Calculated properties

crystal & case & theory & remark & result \\
\hline
otherwise clean Si(001)-2×1 & reaction H* + H* → H2(g) (recombinative desorption) at neighbouring atoms of two dimers in one row (Ge-H and Ge-H), 2.36 nm² cell & HSE06-D3(BJ)//r²SCAN+rVV10 & r2SCAN+rVV10 missed its lab check on barriers; a state with two lone dangling bonds may have a lower, spin-polarized form & ΔE‡ 1.71 eV; activation energy of the reverse reaction starting from the adsorbed products 0.67 eV \\
aqueous-phase [WO(C6H4O2)(C6H5O2)(OH)] & distorted octahedral, singlet, ligand bound by 3 phenolic O and 1 phenolic OH, protonated at coordinated phenolic O; ligand, in any protonation state: catecholate & ωB97M-V/SMD//B3LYP-D4 with no outer waters & - & IAO charge on W 2.11 e; total IAO charge on coordinated C6H5O2 -0.26 e; total IAO charge on coordinated C6H4O2 -0.92 e; intrinsic atomic orbital (IAO) charge of the hydroxo ligand -0.33 e; IAO atomic charge of the oxido ligand -0.61 e; highest IAO charge on any H atom 0.447 e \\
clean Ru(0001) surface & surface Ru atom (bonded to 9 Ru, and to C of the adsorbate; level with the adsorbate-free surface's top heavy atom; one of 3 alike) beside reacted ZnMe2 (split into CH3Zn (on Ru) and CH3 (on Ru)), adsorbed at an areal density of 0.99/nm² & r²SCAN on r²SCAN+rVV10 geometries & other products may be lower & Ru Bader charge (ground state) 0.07 e; Bader charge on Ru in the core-hole state, including the charge of the hole -0.22 e \\
amorphous InGaZnO4 quenched at 3 K/ps & Ga atom (bonded to 4 O; 3.22 Å from the defect) at an O vacancy (charge 0; the missing O was bonded to 2 Ga and 1 Zn; nearest metals Zn at 1.4 Å, Ga at 1.6 Å, Ga at 2.6 Å, Ga at 3.2 Å and Zn at 3.5 Å) & DFT-r2SCAN & such values missed their lab check; a learned potential made the glass; the sign means little, as η is near 1 & NQCC C_Q for Ga-71 13.3 MHz; electric field gradient asymmetry parameter 0.93 \\
clean Cu(111) surface & reaction HfCl4 → HfCl3* + Cl* at a full inhibitor layer of trichloro(propyl)silane (bound by Si(nPr)Cl3 → SiC3H7Cl2* + Cl*; 2.0 per nm²), less one molecule per cell,, supercell area 1.48 nm², p_gas = 10 Pa & transition-state theory on rev-vdW-DF2//r²SCAN+rVV10 & not checked against measurements; the product can fall back, so it assumes a further step that takes 1 s; with estimated vibrations & log10(net TOF / s⁻¹) at 150 °C, without competing reactions -2.5; log10(net TOF / s⁻¹) at 250 °C, without competing reactions -4.2; log10(net TOF / s⁻¹) at 350 °C, without competing reactions -5.4 \\
cluster of 4 Al atoms on adsorbate-free Ge(100) in the p(2×2) buckled-dimer reconstruction & most stable of the structures adsorbed flat & r²SCAN+rVV10 & - & min. d(Al–Al), intracluster 2.79 Å; closest contact with a surface Ge atom 2.55 Å; cluster charge by Bader (QTAIM) partitioning 3.61 e; cluster-projected net spin moment, Hirshfeld scheme 0.0 Bohr magnetons; energy to detach the cluster from the support with its shape held frozen (positive if bound) 9.37 eV \\
F⁻-induced Si–N bond scission in Si(OH)3-N(SiH3)2 (a cluster representing silicon nitride) in water & explicit solvation by 3 further H2O, 1 mol dm⁻³ etchant, by an associative mechanism & ωB97M-V/SMD//B3LYP-D4 & this method missed its lab check & electronic energy ΔE of the product complex referenced to the free reactants -67.0 kJ mol⁻¹ \\
hydrogen-terminated silicon (100)-(2×1) with one hydrogen atom at each end of every dimer & band of the scissor of CH2 bonded to C and N (mixed with the antisymmetric deformation of CH3 bonded to C; one mode per cell) at the reacting site after the step Si-H* + Hf(NEtMe)4 → Si-NEtMe* + HfH(NEtMe)3, computational cell 1.2 nm² in area & r²SCAN+rVV10 & the product may have lower forms & share of the assigned vibration in the band 65 % \\